Simulation summary

compound & symmetry & case & method & remark & result \\
\hline
LaYAl2O6 & P4/mmm & - & GGA-PBEsol & doubtful & hole mass (harmonic mean over directions) 0.805 m_e \\
ZrOS & F$\bar{4}$3m, #216 & - & r2SCAN meta-GGA & - & hole mass (harmonic mean over directions) 0.547 m_e \\
SbI$_3$ & P6$_3$, #173 & -2.4% uniaxial deformation along [11$\bar{2}$0] & GLLB-SC & - & hole mass (harmonic mean over directions) 2.445 m_e \\
ordered Mg$_{0.5}$Zn$_{0.5}$O & Cm, #8 & at a pressure of 12 GPa & mBJ & - & hole mass (harmonic mean over directions) 1.732 m_e \\
La$_2$GeCl$_2$ & R$\bar{3}$m, #166 & - & r2SCAN+D3(BJ) & - & hole mass (harmonic mean over directions) 0.879 m_e; shear modulus (Hill average) 15.32 GPa; Young's modulus (Hill average) 38.70 GPa; elastic constant C11 81.03 GPa; elastic constant C12 22.62 GPa \\
CaO$_2$ & I4/mmm, #139 & - & GLLB-SC & - & hole mass (harmonic mean over directions) 2.661 m_e \\
PbCdSSe & P3m1 & -0.5% uniaxial strain along [11-20] & GGA-PBE & - & hole mass (harmonic mean over directions) 0.518 m_e; energy relative to the unstrained cell 0.116 meV/atom; uniaxial stress, positive in tension -0.246 GPa \\
ordered Hf$_{0.25}$Zr$_{0.5}$Ti$_{0.25}$O$_2$ & C222, #21 & - & mBJ & doubtful & hole mass (harmonic mean over directions) 3.528 m_e \\
ZnSnO$_2$ & I4mm, #107 & - & LDA (VWN) & - & hole mass (harmonic mean over directions) 0.495 m_e \\
Sc2InAl2N5 & C2/m & +0.5% biaxial strain in the (010) plane & GGA-PBEsol & - & hole mass (harmonic mean over directions) 0.586 m_e; energy relative to the unstrained cell 0.651 meV/atom; mean in-plane stress, positive in tension 2.276 GPa \\
cubic Rb$_2$SiF$_6$ & Fm$\bar{3}$m, #225 & +1% [001] uniaxial strain, lateral dimensions fixed & r2SCAN meta-GGA & doubtful & hole mass (harmonic mean over directions) 9.158 m_e \\
ordered W$_{0.5}$Mo$_{0.5}$S$_2$ & - & 2D sheet, biaxial in-plane strain ε = -0.5% & GLLB-SC & doubtful & hole mass (harmonic mean over directions) 0.470 m_e \\